Computed values

crystal & case & theory & remark & axial hyperfine parameter b for ¹⁸³W (with A∥ = a + 2b) [MHz] \\
\hline
monoclinic hafnium dioxide & Zr substituting for Hf paired with W substituting for Hf, charge 0, spin 1, about C1 symmetry, nucleus: W with 7 O at 2.02 to 2.20 Å, part of the defect and with the most spin & DD-PBE0 on HSE06 geometries & transition-metal guests' couplings missed their lab check; the orbital term is left out, and may be large; the isotropic part lacks core polarization & 9.84 \\